DFT results

According to OFR2, L-Mg2NF has a computed band gap of 2.46 eV.
According to PET-MAD-S 1.6 (machine-learned potential), PbBe2ZnSe4 (Pm, monoclinic) has a mean atomic volume of 22.6 A^3/atom.
According to PBEsol+SOC, ReFe2Ni (P4/mmm) (at 2.5 GPa) has a near-Fermi-level density of states (DOS, window half-width ≈ 0.2 eV) of 1.259 states/eV per atom, a largest single-site spin moment (m_max) of 1.167 Bohr magnetons and a maximum absolute local orbital moment of 0.079 Bohr magnetons.
At the GGA-PBEsol level, VWIrNi (Pmmm, orthorhombic) shows a resistivity ρ at 300 K of 12.3 uOhm cm.